DFT results

| Compound | Space group | Functional | Result |
|---|---|---|---|
| C<sub>16</sub>H<sub>20</sub>Cl<sub>2</sub>CuN<sub>8</sub>O<sub>6</sub> | P-1 | r2SCAN+rVV10 | μ_Cu 0.62 μB; μ_Cl 0.08 μB |
| Zr2Fe2Ga | P4/mbm | r2SCAN meta-GGA | μ_Zr -0.32 μB; μ_Fe 2.21 μB |
| BiMg<sub>30</sub>FeO<sub>32</sub> | P4/mmm | r2SCAN+U | μ_Fe 2.69 μB |
| ScHf4TaGe4 | P4/m | r2SCAN meta-GGA | μ_Sc 0.15 μB; μ_Hf 0.05 μB |
| K<sub>3</sub>Gd(C<sub>2</sub>O<sub>4</sub>)<sub>3</sub>·3H<sub>2</sub>O | P-1 | r2SCAN+rVV10 | μ_Gd 6.90 μB |
| NaMgMnCl<sub>6</sub> | C2/c | r2SCAN+U | μ_Mn 3.81 μB |
| NaTiBr<sub>4</sub> | P2/m | r2SCAN+U+rVV10 | μ_Ti 0.89 μB |
| Tl<sub>2</sub>Ce<sub>2</sub>MnSe<sub>6</sub> | C2/m | r2SCAN+rVV10 | μ_Ce 0.19 μB; μ_Mn 4.36 μB |
| SrCrF4 | C2/c | r2SCAN+U | μ_Cr 3.09 μB |
| Ba<sub>3</sub>Sc<sub>2</sub>PuO<sub>9</sub> | P-3m1 | r2SCAN meta-GGA | μ_Pu 2.03 μB |
| FeRh<sub>3</sub>Ga<sub>2</sub> | P4/mmm | r2SCAN meta-GGA | μ_Fe 3.41 μB |
| AgCu<sub>2</sub>GeF<sub>8</sub> | P-1 | r2SCAN+U | μ_Cu 0.41 μB |